{"formula": "AlN (P63mc) with S on 2.78% of the N sites (1.3×10²¹ cm⁻³)", "case": "periodic array of neutral dopants, at the undoped r2SCAN lattice, site symmetry m, no spin-orbit coupling", "xc": "TASK on r²SCAN geometries", "remark": "not checked against measurements", "theoretical mean energy of the majority-spin impurity band in the gap (above the valence band edge) [eV]": 4.36, "theoretical bottom of the majority-spin impurity band in the gap (above the valence band edge) [eV]": 4.22, "theoretical top of the majority-spin impurity band in the gap (above the valence band edge) [eV]": 4.42, "filling of the majority-spin impurity band in the gap [%]": 100, "share on S of the majority-spin impurity band in the gap [%]": 0.0, "share on S's neighbors of the majority-spin impurity band in the gap [%]": 21}
{"formula": "β-Ga2O3 (C2/m) with Pb on 1.67% of the Ga sites (6.3×10²⁰ cm⁻³)", "case": "periodic array of neutral dopants, site beside 6 O, at the undoped r2SCAN lattice, site symmetry m, no spin-orbit coupling", "xc": "DFT-r2SCAN", "remark": "not checked against measurements; another form is close in energy, and other methods may prefer it", "theoretical mean energy of the majority-spin impurity band in the gap (above the valence band edge) [eV]": 2.17, "theoretical bottom of the majority-spin impurity band in the gap (above the valence band edge) [eV]": 2.05, "theoretical top of the majority-spin impurity band in the gap (above the valence band edge) [eV]": 2.20, "filling of the majority-spin impurity band in the gap [%]": 100, "share on Pb of the majority-spin impurity band in the gap [%]": 37, "share on Pb's neighbors of the majority-spin impurity band in the gap [%]": 49}
{"formula": "2H-MoSe2 (P63/mmc) with Br on 1% of the Se sites (3.2×10²⁰ cm⁻³)", "case": "bulk layered crystal, periodic array of neutral dopants, at the undoped r2SCAN+rVV10 lattice, no spin-orbit coupling", "xc": "TASK on r²SCAN+rVV10 geometries", "remark": "not checked against measurements; its carriers are neither clearly free nor bound", "theoretical mean energy of the majority-spin impurity band in the gap (above the valence band edge) [eV]": 1.15, "theoretical bottom of the majority-spin impurity band in the gap (above the valence band edge) [eV]": 1.08, "theoretical top of the majority-spin impurity band in the gap (above the valence band edge) [eV]": 1.20, "filling of the majority-spin impurity band in the gap [%]": 48, "share on Br of the majority-spin impurity band in the gap [%]": 6, "share on Br's neighbors of the majority-spin impurity band in the gap [%]": 54}